| crystal | space group | system | theory | remark | result | experimental value |
|---|---|---|---|---|---|---|
| Al4CO4 | Cmc21 | +2.25% shear strain between [010] and [100] | MGGAC | - | photon energy at which the absorption coefficient reaches 10 μm⁻¹ 6.030 eV; optical reflectance for 589 nm light 7.485 %; 589 nm refractive index 1.753; optical extinction coefficient at a wavelength of 589 nm 0.000; 193 nm refractive index 2.177; optical extinction coefficient at a wavelength of 193 nm 0.233 | unstrained Al4CO4 (orthorhombic): refractive index 1.985 (at 589 nm, least principal value) |
| CO2 | P42/mnm | at 8 GPa | DSH | doubtful: the result may have an error that comes from the set-up or the analysis | photon energy at which the absorption coefficient reaches 10 μm⁻¹ 12.57 eV; optical reflectance for 589 nm light 4.463 %; 589 nm refractive index 1.536; 193 nm refractive index 1.607 | CO2 (cubic) at ambient pressure: refractive index 1.4 (at 589 nm, solid CO2) |
| Cd2LuO6Sb | C2/m | on the lattice of Ca2LuSbO6 | PBEsol | - | photon energy at which the absorption coefficient reaches 10 μm⁻¹ 3.208 eV; optical reflectance for 589 nm light 17.12 %; 589 nm refractive index 2.398; optical extinction coefficient at a wavelength of 589 nm 0.163; 193 nm refractive index 2.516; optical extinction coefficient at a wavelength of 193 nm 0.807 | - |
| SrCu2GeS4 | I-42m | on the lattice of CaCu2GeS4 | PBEsol | - | photon energy at which the absorption coefficient reaches 10 μm⁻¹ 2.042 eV; optical reflectance for 589 nm light 34.70 %; 589 nm refractive index 3.748; optical extinction coefficient at a wavelength of 589 nm 0.643; 193 nm refractive index 2.369; optical extinction coefficient at a wavelength of 193 nm 1.621 | - |
| LaSeO | Cmce | on the lattice of LaSO | PBEsol | - | photon energy at which the absorption coefficient reaches 10 μm⁻¹ 1.737 eV; optical reflectance for 589 nm light 32.14 %; 589 nm refractive index 3.407; optical extinction coefficient at a wavelength of 589 nm 0.813; 193 nm refractive index 2.330; optical extinction coefficient at a wavelength of 193 nm 1.410 | - |
| BClH5N | Cmc21 | - | rev-vdW-DF2 | - | photon energy at which the absorption coefficient reaches 10 μm⁻¹ 6.458 eV; optical reflectance for 589 nm light 6.955 %; 589 nm refractive index 1.716; optical extinction coefficient at a wavelength of 589 nm 0.000; 193 nm refractive index 2.185; optical extinction coefficient at a wavelength of 193 nm 0.129 | - |
| SeTe7Zn8 | Pmm2 | - | LDA | - | photon energy at which the absorption coefficient reaches 10 μm⁻¹ 2.241 eV; optical reflectance for 589 nm light 32.82 %; 589 nm refractive index 3.650; 193 nm refractive index 1.343 | - |
| CdZrSi2O7 | C2 | - | QSGW | - | photon energy at which the absorption coefficient reaches 10 μm⁻¹ 8.172 eV; optical reflectance for 589 nm light 6.460 %; 589 nm refractive index 1.682; optical extinction coefficient at a wavelength of 589 nm 0.000; 193 nm refractive index 1.859; optical extinction coefficient at a wavelength of 193 nm 0.000 | - |
| F4Ge | I-43m | at 2 GPa | DD-r2SCANH | - | photon energy at which the absorption coefficient reaches 10 μm⁻¹ 12.47 eV; optical reflectance for 589 nm light 1.918 %; 589 nm refractive index 1.321; optical extinction coefficient at a wavelength of 589 nm 0.000; 193 nm refractive index 1.351; optical extinction coefficient at a wavelength of 193 nm 0.000 | - |
| LaNa3Te3 | R-3 | - | PBEsol | - | photon energy at which the absorption coefficient reaches 10 μm⁻¹ 2.575 eV; optical reflectance for 589 nm light 26.12 %; 589 nm refractive index 3.091; optical extinction coefficient at a wavelength of 589 nm 0.006; 193 nm refractive index 1.155; optical extinction coefficient at a wavelength of 193 nm 1.638 | - |
| BeZn5S4Te2 | R3 | - | r2SCAN0 | - | photon energy at which the absorption coefficient reaches 10 μm⁻¹ 4.842 eV; optical reflectance for 589 nm light 17.03 %; 589 nm refractive index 2.405; optical extinction coefficient at a wavelength of 589 nm 0.000; 193 nm refractive index 3.421; optical extinction coefficient at a wavelength of 193 nm 1.492 | - |
| CuHg2AlTe4 | Pmn21 | -3% uniaxial strain along [100], other dimensions held | r2SCAN | - | photon energy at which the absorption coefficient reaches 10 μm⁻¹ 1.884 eV; optical reflectance for 589 nm light 38.24 %; 589 nm refractive index 3.967; optical extinction coefficient at a wavelength of 589 nm 1.011; 193 nm refractive index 1.557; optical extinction coefficient at a wavelength of 193 nm 2.069 | - |
| CaSe4W | I41/a | - | r2SCAN | - | photon energy at which the absorption coefficient reaches 10 μm⁻¹ 1.601 eV; optical reflectance for 589 nm light 34.98 %; 589 nm refractive index 3.281; optical extinction coefficient at a wavelength of 589 nm 1.363; 193 nm refractive index 1.415; optical extinction coefficient at a wavelength of 193 nm 1.187 | - |
| GeSe2 | P41212 | - | TASK | - | photon energy at which the absorption coefficient reaches 10 μm⁻¹ 2.621 eV; optical reflectance for 589 nm light 23.06 %; 589 nm refractive index 2.848; optical extinction coefficient at a wavelength of 589 nm 0.000; 193 nm refractive index 1.862; optical extinction coefficient at a wavelength of 193 nm 1.530 | GeSe2 (phase not stated): refractive index 2.65 (at 589 nm, least principal value) |
| CaFH | Pmmn | - | HSE06 | - | photon energy at which the absorption coefficient reaches 10 μm⁻¹ 5.597 eV; optical reflectance for 589 nm light 5.818 %; 589 nm refractive index 1.636; optical extinction coefficient at a wavelength of 589 nm 0.000; 193 nm refractive index 1.896; optical extinction coefficient at a wavelength of 193 nm 0.447 | - |
| CdI3 | C2 | +2.4% biaxial strain in the (100) plane | r2SCAN | - | photon energy at which the absorption coefficient reaches 10 μm⁻¹ 2.541 eV; optical reflectance for 589 nm light 19.50 %; 589 nm refractive index 2.582; optical extinction coefficient at a wavelength of 589 nm 0.001; 193 nm refractive index 2.061; optical extinction coefficient at a wavelength of 193 nm 0.824 | - |
| O3S | P21/c | - | r2SCAN+D3(BJ) | - | photon energy at which the absorption coefficient reaches 10 μm⁻¹ 7.177 eV; optical reflectance for 589 nm light 6.659 %; 589 nm refractive index 1.696; optical extinction coefficient at a wavelength of 589 nm 0.000; 193 nm refractive index 2.011; optical extinction coefficient at a wavelength of 193 nm 0.001 | - |
| BaBi2HfO6 | R3 | on the lattice of SrBi2HfO6 | HSE06 | - | photon energy at which the absorption coefficient reaches 10 μm⁻¹ 4.206 eV; optical reflectance for 589 nm light 14.67 %; 589 nm refractive index 2.242; optical extinction coefficient at a wavelength of 589 nm 0.000; 193 nm refractive index 2.738; optical extinction coefficient at a wavelength of 193 nm 1.124 | - |
| TlAlPo2 | I4/mcm | +4.5% biaxial strain in the (001) plane | r2SCAN | - | photon energy at which the absorption coefficient reaches 10 μm⁻¹ 1.738 eV; optical reflectance for 589 nm light 37.56 %; 589 nm refractive index 4.026; optical extinction coefficient at a wavelength of 589 nm 0.727; 193 nm refractive index 1.179; optical extinction coefficient at a wavelength of 193 nm 2.168 | - |
| CaF6Ni | R-3 | +3.6% biaxial strain in the (11-20) plane | HSE06 | - | photon energy at which the absorption coefficient reaches 10 μm⁻¹ 4.513 eV; optical extinction coefficient at a wavelength of 589 nm 0.000; 193 nm refractive index 2.287; optical extinction coefficient at a wavelength of 193 nm 0.032 | - |
| HfS3Se5Sn3 | P3m1 | +2% biaxial strain in the (0001) plane, other dimensions held | rev-vdW-DF2 | - | photon energy at which the absorption coefficient reaches 10 μm⁻¹ 1.582 eV; optical reflectance for 589 nm light 37.92 %; 589 nm refractive index 3.817; optical extinction coefficient at a wavelength of 589 nm 1.179; 193 nm refractive index 1.370; optical extinction coefficient at a wavelength of 193 nm 2.320 | - |
| AuS2Sb | Pnma | at 3 GPa | PBEsol | - | photon energy at which the absorption coefficient reaches 10 μm⁻¹ 1.348 eV; optical reflectance for 589 nm light 50.21 %; 589 nm refractive index 4.311; optical extinction coefficient at a wavelength of 589 nm 2.536; 193 nm refractive index 1.848; optical extinction coefficient at a wavelength of 193 nm 2.031 | - |
| 8H-SiC | P63mc | +3.6% shear strain between [11-20] and [1-100] | TM | - | photon energy at which the absorption coefficient reaches 10 μm⁻¹ 4.509 eV; optical reflectance for 589 nm light 22.59 %; 589 nm refractive index 2.811; optical extinction coefficient at a wavelength of 589 nm 0.000; 193 nm refractive index 3.820; optical extinction coefficient at a wavelength of 193 nm 1.928 | unstrained SiC (phase not stated): refractive index 2.65 (powder) |
| MgPbSe2 | Pmmn | - | LDA | doubtful | photon energy at which the absorption coefficient reaches 10 μm⁻¹ 1.448 eV; optical extinction coefficient at a wavelength of 589 nm 1.800 | - |